Simulation summary

triclinic Na$_{3}$Ag$_{2}$HP$_{4}$O$_{14}$ [P$\bar{1}$] by r2SCAN meta-GGA -> T$_{MF}$ 78 K, paramagnetic Curie–Weiss temperature -76 K, spin wave (SW) bandwidth W$_{SW}$ 41 meV, maximum magnon propagation speed 32 km s⁻¹, min. magnon speed 0.56 km s⁻¹